α-quartz SiO2 (P3221), B on Si's site next to interstitial Cu, charge 0, C1 symmetry, local vibrational mode: the 2nd highest of 4, in a phonon gap by r2SCAN (remark: its lab check passed, but had no case like this) -> harmonic wavenumber 952 cm-1, harmonic wavenumber (¹⁰B in place of ¹¹B at the defect's B) 969 cm-1